Simulation summary

Ge1 Si2 Ti3 Zr3 [P31m]
functional: DFT-HSE06
density of states within about 0.4 eV of the Fermi level: 0.482 states/eV per atom

Au4 Ga1 Ge3 La2 [P-4m2]
functional: DFT-r2SCAN
density of states within about 0.4 eV of the Fermi level: 0.346 states/eV per atom

TaW3S4Se4 [Cm], Sb substituting for Se (site 4 of 4), 1 in 8
functional: r2SCAN+D3(BJ)-ATM+SOC
density of states within about 0.4 eV of the Fermi level: 0.229 states/eV per atom

In3 Mg3 Rh1 [P63/mmc], Ga substituting for In, on 1 of 12 sublattice sites
functional: LAK
density of states within about 0.4 eV of the Fermi level: 0.344 states/eV per atom

Ge1 Rh2 Si1 Sr1 [Cmme]
functional: r2SCAN+SOC
density of states within about 0.4 eV of the Fermi level: 0.481 states/eV per atom

Ta2NiRh3 [C2]
functional: optPBE-vdW
density of states within about 0.4 eV of the Fermi level: 1.060 states/eV per atom

Cr7 Ge1 [Im-3m], dopants far apart
functional: DFT (LDA)
density of states within about 0.4 eV of the Fermi level: 0.994 states/eV per atom
spin polarisation near the Fermi level: -9.62 %
net spin moment of the cell: 3.545 μB
largest spin moment on one atom: 0.741 μB

Pd5 Pt1 Zr2 [Pbam], neutral Pt vacancy defect, periodic cell with 32 atoms
functional: DFT-r2SCAN
density of states within about 0.4 eV of the Fermi level: 0.461 states/eV per atom